DFT results

Compound & Space group & Theory & Remark & Energy relative to the composition-weighted average of TiTaNi₂Al₄ and TiTaNi₂Si₄ in their Pmm2 forms [meV atom⁻¹] \\
\hline
Al₂Ni₂TaTiSi₂ & Pmm2 & GGA-PBEsol & doubtful: the cell and its end members may not have kept one structure & 25.51 \\